Simulation summary

Within r²SCAN, a chlorine–carbon defect pair (Cl(O)–C(Al)) in corundum (Al2O3) (charge 0, atom: O with 1 C at 1.39 Å and 2 Al at 1.88 to 2.15 Å, 1.4 Å from the defect) is found to have a Bader charge of O (ground state) of -1.43 e and a change in the Bader charge of O (from the perfect crystal) of 0.24 e.

An O atom (in a molecule with no bond to the surface; bonded to C and Sb; accepting an H bond from O; one of 3 alike) of intact adsorbed Sb(OEt)3 on hydroxylated α-cristobalite SiO2(101) (single silanols, 4.9 OH/nm²) (0.61 nm⁻² coverage) was studied in r2SCAN on r2SCAN+rVV10 geometries, where its Bader charge of O (ground state) equals -1.18 e and its range of the initial-state O 1s shifts over the like atoms (highest less lowest) equals 0.36 eV.

A surface O atom (bonded to 3 La, and to Zr of the adsorbate; 0.9 Å below the adsorbate-free surface's top heavy atom) beside the adsorbed product of the step O-H* + ZrCl4 → O-ZrCl3* + HCl on hydroxylated hexagonal La2O3(0001), with 10.0 OH per nm² (coverage 0.83 per nm²) was studied in r2SCAN on r2SCAN+rVV10 geometries (remark: one of several forms of this termination; the surface is metastable, as it has a lower form; the product may have lower forms; a little less sure, as it converged slowly), where its Bader charge of O (with the core hole, counting its charge) equals -0.81 e.

A tantalum–tin defect pair (Ta(Hf)–Sn(Hf)) in m-HfO2 (charge -1, atom: O with 1 Ta at 1.90 Å, 1 Hf at 2.14 Å and 1 Sn at 2.32 Å, 1.9 Å from the defect) was studied in r²SCAN, where its Bader charge of O (ground state) equals -1.23 e and its change in the Bader charge of O (from the perfect crystal) equals 0.06 e.

An O atom (in O2; bonded to O, and to Si of the surface) of reacted O2 (split into O (on N) and O (on Si)) on a-Si3N4 carrying 4.3 F and 4.3 NH per square nanometre (0.86 nm⁻² coverage) was studied in r2SCAN on r2SCAN+rVV10 geometries (remark: one small patch, and a learned potential made the glass; the surface is metastable, as it has a lower form; other products may be lower; less sure, as electrons probably drifted into a level that the hole pulls down), where its Bader charge of O (with the core hole, counting its charge) equals -0.61 e and its adsorbate's gain of Bader electrons with the core hole (which overstates the charge transfer) equals 0.54.

Within r²SCAN, a vacancy–silicon defect pair (V(O)–Si(Hf)) in HfSiO4 (space group I41/amd) (q = +2) is found to have a Bader charge of O (one atom 4.9 Å from the defect's centre, the higher in value of 2 sorts there) of -1.44 e.

An O atom (bonded to 1 Si at 1.57 Å and 1 La at 2.24 Å with an angle of 120°; bonded to the added La; 3.5 Å into the amorphous SiO2 from the electrode's outer plane) at La on Si's site (3.9 Å into the amorphous SiO2 from the electrode's outer plane) in a stack of metal-insulator-metal stack (amorphous SiO2, Mo(110) electrodes, O excess of 1.8 atoms/nm²) was studied in r²SCAN (remark: one small model of the interface; the stack has a lower, rebuilt form; includes a wider rearrangement of the stack; atoms move off their sites), where its Bader charge of O (ground state) equals -1.52 e and its gain of electrons on the atom with a core hole (in the bands within about 1 eV of the Fermi level) equals -0.01.

Within r2SCAN on r2SCAN+rVV10 geometries, an O atom (bonded to 3 Pt of the surface) of the adsorbed product of the step OH* → O* + H* (earlier: OH is adsorbed alone) on bare Pt(111) slab (0.94 nm⁻² coverage) (remark: the program warned about the relaxation's electronic state; the product may have lower forms) is found to have a Bader charge of O (ground state) of -0.71 e, a Bader charge of O (with the core hole, counting its charge) of -0.60 e and an adsorbate's gain of Bader electrons with the core hole (which overstates the charge transfer) of 0.89.

The V_B–O complex in TaB2 (space group P6/mmm) (O adjacent to 1 B) was studied in r²SCAN (remark: the real crystal is probably full of vacancies, unlike this ideal one), where its Bader charge of O equals -1.50 e and its Bader volume of O equals 8.8 Å³.

An O atom (bonded to 3 Co of the surface) of the adsorbed product of the step OH* → O* + H* (earlier: OH is adsorbed alone) on bare Co(0001) (coverage 1.19 per nm²) was studied in r2SCAN on r2SCAN+rVV10 geometries (remark: the product may have lower forms), where its Bader charge of O (ground state) equals -0.96 e, its Bader charge of O (with the core hole, counting its charge) equals -0.71 e, its local spin moment of O (ground state) equals 0.20 μB, its local spin moment of O (with the core hole) equals 0.10 μB and its adsorbate's gain of Bader electrons with the core hole (which overstates the charge transfer) equals 0.75.

Within r2SCAN on r2SCAN+rVV10 geometries, a surface O atom (bonded to H and 2 Zr; donating an H bond to S; 0.1 Å above the adsorbate-free surface's top heavy atom) beside reacted MeSH (split into CH3S (on Zr) and H (on O)) on clean m-ZrO2(-111) (0.75 nm⁻² coverage) (remark: other products may be lower) is found to have a Bader charge of O (ground state) of -1.33 e and a Bader charge of O (with the core hole, counting its charge) of -0.85 e.

Within r²SCAN, O migration by the interstitial mechanism in Ti3SiC2 (space group P63/mmc) (at rest O takes a site of C and pushes that atom out, at the highest saddle for diffusion in three dimensions, O next to 1 C and 4 Ti) is found to have a Bader charge of O of -1.08 e and a Bader volume of O of 7.3 Å³.

A surface O atom (bonded to H and Al, and to Hf of the adsorbate; accepting an H bond from N, donating an H bond to O; level with the adsorbate-free surface's top heavy atom) beside reacted Hf(NMe2)4 (split into C6H18HfN3 (on O) and C2H7N (with H from the slab, with no bond to the surface)) on AlN(10-10), with one OH on each top Al and one H on each top N (coverage 1.08 per nm²) was studied in r2SCAN on r2SCAN+rVV10 geometries (remark: the surface is metastable, as it has a lower form; other products may be lower), where its Bader charge of O (ground state) equals -1.46 e and its Bader charge of O (with the core hole, counting its charge) equals -0.89 e.

Within r2SCAN on r2SCAN+rVV10 geometries, an O atom (bonded to H and C, and to Zn of the surface; donating an H bond to O) of intact adsorbed hexafluoroacetylacetone (enol) on (0001) face of wurtzite-structure ZnO after hydroxylation, carrying 5.6 OH bridges per nm² (0.92 nm⁻² coverage) (remark: the slab has an unscreened polarization field; a bond of the surface opens) is found to have a Bader charge of O (ground state) of -1.20 e, a Bader charge of O (with the core hole, counting its charge) of -0.78 e and an adsorbate's gain of Bader electrons with the core hole (which overstates the charge transfer) of 0.27.

Within r2SCAN on r2SCAN+rVV10 geometries, an O atom (bonded to P, and to Cu of the surface) of intact adsorbed PO(OMe)3 on bare Cu(111) (coverage 1.14 per nm²) is found to have a Bader charge of O (ground state) of -1.47 e, a Bader charge of O (with the core hole, counting its charge) of -0.86 e and an adsorbate's gain of Bader electrons with the core hole (which overstates the charge transfer) of 0.33.

An O atom (bonded to N) of intact adsorbed N2O on clean anatase TiO2(101) (0.86 nm⁻² coverage) was studied in r2SCAN on r2SCAN+rVV10 geometries, where its Bader charge of O (ground state) equals -0.29 e.

An O atom (in C5H13O2Si; bonded to C and Si, and to W of the surface; one of 2 alike) of reacted Si(nPr)(OMe)3 (split into C5H13O2Si (on W) and CH3O (on W)) on bare W(110) slab (0.67 nm⁻² coverage) was studied in r2SCAN on r2SCAN+rVV10 geometries (remark: other products may be lower), where its Bader charge of O (ground state) equals -1.38 e, its Bader charge of O (with the core hole, counting its charge) equals -0.83 e, its adsorbate's gain of Bader electrons with the core hole (which overstates the charge transfer) equals 0.53 and its range of the initial-state O 1s shifts over the like atoms (highest less lowest) equals 0.11 eV.

A sulfur–lithium defect pair (S(O)–Li(Ga)) in monoclinic Ga2O3 (charge +2, on the Ga site with 6 O at 1.94 to 2.07 Å and the O site with 4 Ga at 1.87 to 2.07 Å, atom: O with 1 S at 1.60 Å and 1 Ga at 1.92 Å, 1.6 Å from the defect) was studied in r²SCAN, where its Bader charge of O (ground state) equals -1.27 e and its change in the Bader charge of O (from the perfect crystal) equals 0.03 e.

Si on Y's site next to interstitial H in cubic Y2O3 (space group Ia-3) (charge 0, on the Y site with 6 O at 2.28 Å, atom: O with 1 Si at 1.68 Å and 3 Y at 2.40 to 2.55 Å, 1.7 Å from the defect) was studied in r²SCAN, where its Bader charge of O (ground state) equals -1.59 e and its change in the Bader charge of O (from the perfect crystal) equals -0.12 e.

A surface O atom (bonded to H and 3 Cu; 0.1 Å below the adsorbate-free surface's top heavy atom) beside reacted HBr (split into Br (on Cu) and H (on O)) on pristine Cu2O(111) (0.81 nm⁻² coverage) was studied in r2SCAN on r2SCAN+rVV10 geometries (remark: another termination may be more stable; the surface is metastable, as it has a lower form; includes a rearrangement of the slab; other products may be lower), where its Bader charge of O (ground state) equals -1.24 e and its Bader charge of O (with the core hole, counting its charge) equals -0.88 e.

An arsenic–arsenic defect pair (As(Ge)–As(Ge)) in rutile GeO2 (space group P42/mnm) (charge 0, atom: O with 2 As at 1.77 to 2.14 Å and 1 Ge at 1.89 Å, 1.8 Å from the defect) was studied in r²SCAN, where its Bader charge of O (ground state) equals -1.21 e and its change in the Bader charge of O (from the perfect crystal) equals 0.08 e.

An O atom (bonded to C; O-C 1.14 Å; one of 3 alike) of intact adsorbed Mo(CO)6 on bare Pd(111) (coverage 0.95 per nm²) was studied in r2SCAN on r2SCAN+rVV10 geometries (remark: at best metastable, as a reacted form is lower), where its Bader charge of O (ground state) equals -1.12 e.

An O atom (bonded to C, and to Zn of the surface; accepting an H bond from O) of intact adsorbed acetylacetone (enol) on bare zinc-blende ZnS(110) (0.82 nm⁻² coverage) was studied in r2SCAN on r2SCAN+rVV10 geometries, where its Bader charge of O (ground state) equals -1.22 e.

Within r²SCAN, an yttrium–tungsten defect pair (Y(Zr)–W(Hf)) in HfZrO4 (space group Pc) (ferroelectric orthorhombic phase with alternating (001) planes of Hf and Zr, q = +1) is found to have a Bader charge of O (mean over 2 atoms 3.1 Å from the defect's centre) of -1.33 e, a Bader charge of O (one atom 3.3 Å from the defect's centre) of -1.32 e, a Bader charge of O (one atom 3.5 Å from the defect's centre) of -1.34 e, a Bader charge of O (one atom 3.6 Å from the defect's centre) of -1.34 e, a Bader charge of O (one atom 3.7 Å from the defect's centre) of -1.29 e and a Bader charge of O (one atom 3.8 Å from the defect's centre, the lower in value of 2 sorts there) of -1.35 e.